Task: estimate the PBE result for hexagonal Cr₆Ge₆Y (space group P6/mmm, no. 191).
Answer: E_form -0.19 eV per atom

Q: What does PET-OMat-S (machine-learned potential) give for trigonal CrN₂Nb (space group P3m1, no. 156)?
A: The E_form is -0.62 eV per atom.

Q: What does PBEsol give for Na2AlBC2 (space group P-6m2)?
A: The E_form is 0.41 eV per atom.

Task: estimate the PBE result for monoclinic AsGa₃P₃Sb (space group Cm, no. 8).
Answer: E_form -0.12 eV per atom

Q: What does rSCAN give for rhombohedral GePt₂SiTi₂ (space group R3m, no. 160) (remark: doubtful: it includes the strain energy of another functional's geometry)?
A: The E_form is -1.00 eV per atom.

Q: What does SCAN give for SnVSe4 (space group Pc) (remark: doubtful: it includes the strain energy of another functional's geometry)?
A: The E_form is -0.38 eV per atom.

Q: What does PBEsol give for orthorhombic C₂VW (space group Pmm2, no. 25)?
A: The E_form is -0.16 eV per atom.

Task: estimate the PBEsol result for ScBiO3 (space group R3c).
Answer: E_form -2.46 eV per atom

Task: estimate the PET-MAD-S 1.6 (machine-learned potential) result for rhombohedral Cu₄P₁₀Pb (space group R3m, no. 160).
Answer: E_form -0.18 eV per atom

Q: What does PET-OMAD-S (machine-learned potential) give for Na3PS2Se2 (space group Fmm2)?
A: The E_form is -0.82 eV per atom.

Q: What does PBEsol give for B6Al2P7As (space group P3m1)?
A: The E_form is -0.20 eV per atom.

Task: estimate the optB88-vdW result for orthorhombic LiMnNbO₄ (space group Imma, no. 74) (remark: not the ground state; doubtful: it includes the strain energy of another functional's geometry).
Answer: E_form -2.30 eV per atom

Task: estimate the SevenNet-l3i5 (machine-learned potential) result for orthorhombic germanous oxide (space group Cmc2₁, no. 36) (remark: doubtful: it includes the strain energy of another functional's geometry).
Answer: E_form -0.98 eV per atom
Experimentally, GeO (phase not stated) has a formation enthalpy of -261.9 kJ/mol (298 K).

Q: What does r2SCAN give for TiMoCSi (space group R3m)?
A: The E_form is -0.44 eV per atom.

Task: estimate the RPBE result for monoclinic GeO₈SiSn₂ (space group C2, no. 5).
Answer: E_form -1.57 eV per atom

Task: estimate the r2SCAN result for tetragonal HfO₄Sn (space group I4₁/a, no. 88).
Answer: E_form -2.82 eV per atom